- IrSn<sub>2</sub> (Fm-3m), Sb substituting for Sn, doped with 6.25% antimony: DFT (PBEsol) (remark: doubtful: the k-mesh, or the interpolation on it, may be too coarse) density of states within about 0.4 eV of the Fermi energy 0.408 states/eV per atom
- HfSTe (P3m1), neutral Te-on-S antisite defect (site 3 of 4), pure-element reservoirs, 36-atom supercell: PBE+D3(BJ) formation energy 1.5 eV
- ordered Ga<sub>0.8</sub>Al<sub>0.2</sub>As (Cm): DFT (LDA) conduction-band effective mass 0.03 m_e
- AlZrNi2In (Cmmm): MACE-MPA-0 (machine-learned potential) volume 16 Å^3/atom